Crystal	Case	Functional	Remark	Result
an adlayer of atomic H on Si-terminated hexagonal MoSi2(10-11)	1.07 nm² cell	r2SCAN+rVV10//rev-vdW-DF2	not checked against measurements; the surface itself rearranges	mean formation energy per adsorbate at 23.4 per nm², against H2(g) -0.12 eV
an adlayer of Al(CH3) on W(110)	1.14 nm² cell	r2SCAN+rVV10//rev-vdW-DF2	not checked against measurements; lies above a mixture of thinner and denser layers in rev-vdW-DF2	average formation energy per adsorbed species at 3.5 per square nanometre, referred to solid aluminum and the gases CH4 and H2 -1.06 eV
overlayer of Cl atoms on C49-TiSi2(021) (Si termination, a < c < b)	simulation cell of 1.36 nm² in the surface plane	optB88-vdW//rev-vdW-DF2	not checked against measurements; the surface itself rearranges; at best metastable in rev-vdW-DF2; may be far too high, as forms that rebuild the surface were set aside	mean formation energy per adsorbate at 11.1 per nm², against Cl2(g) -1.92 eV
an adlayer of atomic Co on Co(0001)	0.85 nm² cell	r2SCAN+rVV10//rev-vdW-DF2	not checked against measurements	average formation energy per adsorbed species at 1.2 per square nanometre, referred to solid cobalt 0.95 eV
an adlayer of CHC on Mo(321)	1.11 nm² cell	r2SCAN+rVV10//rev-vdW-DF2	-	average formation energy per adsorbate with respect to CH4 and H2 gases, 9.0 adsorbates/nm² 2.12 eV; average formation energy per adsorbate with respect to CH4 and H2 gases, 10.8 adsorbates/nm² 2.55 eV
adlayer of Cp on Ru(10-15)	simulation cell of 1.69 nm² in the surface plane	RPBE//rev-vdW-DF2	not checked against measurements	average formation energy per adsorbate with respect to CH4 and H2 gases, 0.6 adsorbates/nm² 5.12 eV; average formation energy per adsorbate with respect to CH4 and H2 gases, 1.2 adsorbates/nm² 5.17 eV; average formation energy per adsorbate with respect to CH4 and H2 gases, 1.8 adsorbates/nm² 5.27 eV; average formation energy per adsorbate with respect to CH4 and H2 gases, 2.4 adsorbates/nm² 5.33 eV; average formation energy per adsorbate with respect to CH4 and H2 gases, 3.0 adsorbates/nm² 5.80 eV; average formation energy per adsorbate with respect to CH4 and H2 gases, 3.5 adsorbates/nm² 6.21 eV
an adlayer of Me-amd on Rh(111)	1.01 nm² cell, Me-amd: N,N'-dimethylacetamidinate	optB88-vdW//rev-vdW-DF2	not checked against measurements	adlayer energy of formation normalized per adsorbate, 1.0 adsorbates per nm², reference gases CH4, NH3 and H2 2.84 eV; adlayer energy of formation normalized per adsorbate, 2.0 adsorbates per nm², reference gases CH4, NH3 and H2 2.89 eV; adlayer energy of formation normalized per adsorbate, 3.0 adsorbates per nm², reference gases CH4, NH3 and H2 3.01 eV; adlayer energy of formation normalized per adsorbate, 4.0 adsorbates per nm², reference gases CH4, NH3 and H2 3.41 eV
an adlayer of atomic F on Si-terminated CoSi2(111)	1.12 nm² cell	r2SCAN+rVV10//rev-vdW-DF2	not checked against measurements; the surface itself rearranges; may be far too high, as forms that rebuild the surface were set aside	mean formation energy per adsorbate at 16.1 per nm², against F2(g) -3.93 eV; mean formation energy per adsorbate at 17.0 per nm², against F2(g) -3.90 eV
atomic O overlayer on the mixed Sc/Si termination of ScSi(010) (axis convention c < a < b)	simulation cell of 1.16 nm² in the surface plane	RPBE//rev-vdW-DF2	not checked against measurements; the surface itself rearranges; the program warned about an electronic state	mean formation energy per adsorbate at 14.6 per nm², against O2(g) -3.73 eV
I/RuSi(110) with mixed Ru/Si termination (CsCl-type)	simulation cell of 0.97 nm² in the surface plane	rev-vdW-DF2	not checked against measurements	mean formation energy per adsorbate at 1.0 per nm², against I2(g) -1.61 eV; mean formation energy per adsorbate at 2.1 per nm², against I2(g) -1.65 eV; mean formation energy per adsorbate at 3.1 per nm², against I2(g) -1.64 eV; mean formation energy per adsorbate at 4.1 per nm², against I2(g) -1.66 eV; mean formation energy per adsorbate at 5.1 per nm², against I2(g) -1.48 eV; mean formation energy per adsorbate at 6.2 per nm², against I2(g) -1.38 eV
Cl adlayer on the Pt(111) surface	simulation cell of 1.29 nm² in the surface plane	RPBE//rev-vdW-DF2	-	mean formation energy per adsorbate at 10.1 per nm², against Cl2(g) -0.47 eV; mean formation energy per adsorbate at 10.9 per nm², against Cl2(g) -0.37 eV; mean formation energy per adsorbate at 14.8 per nm², against Cl2(g) 0.20 eV
an adlayer of CHC on Al-terminated Al3Ta(110)	1.4 nm² cell	RPBE//rev-vdW-DF2	not checked against measurements; the surface itself rearranges; lies above a mixture of thinner and denser layers in rev-vdW-DF2	average formation energy per adsorbate with respect to CH4 and H2 gases, 5.7 adsorbates/nm² 3.82 eV
CH3C adlayer on the Si-terminated TaSi2 (10-12) facet	simulation cell of 1.53 nm² in the surface plane	optB88-vdW//rev-vdW-DF2	not checked against measurements	average formation energy per adsorbate with respect to CH4 and H2 gases, 0.7 adsorbates/nm² 1.29 eV; average formation energy per adsorbate with respect to CH4 and H2 gases, 2.6 adsorbates/nm² 1.32 eV; average formation energy per adsorbate with respect to CH4 and H2 gases, 3.9 adsorbates/nm² 1.43 eV; average formation energy per adsorbate with respect to CH4 and H2 gases, 4.6 adsorbates/nm² 1.56 eV; average formation energy per adsorbate with respect to CH4 and H2 gases, 6.5 adsorbates/nm² 1.80 eV; average formation energy per adsorbate with respect to CH4 and H2 gases, 9.2 adsorbates/nm² 2.09 eV
O* adlayer on NiSi(010) (Ni/Si termination, b < a < c)	simulation cell of 1.16 nm² in the surface plane	rev-vdW-DF2	not checked against measurements; the surface itself rearranges; at best metastable in rev-vdW-DF2; may be far too high, as forms that rebuild the surface were set aside	mean formation energy per adsorbate at 17.3 per nm², against O2(g) -3.16 eV
acac overlayer on the mixed Al/Ir termination of IrAl(110)	1.02 nm² cell, acac: acetylacetonate	rev-vdW-DF2	not checked against measurements; the surface itself rearranges	adlayer energy of formation normalized per adsorbate, 2.9 adsorbates per nm², reference gases CH4, H2O and H2 3.93 eV
N(CH3)2 adlayer on the Si-terminated NbSi2 (10-12) facet	simulation cell of 1.53 nm² in the surface plane	r2SCAN+rVV10//rev-vdW-DF2	not checked against measurements; the surface itself rearranges; a forced packing, past saturation	adlayer energy of formation normalized per adsorbate, 6.5 adsorbates per nm², reference gases CH4, NH3 and H2 1.91 eV; adlayer energy of formation normalized per adsorbate, 7.2 adsorbates per nm², reference gases CH4, NH3 and H2 2.36 eV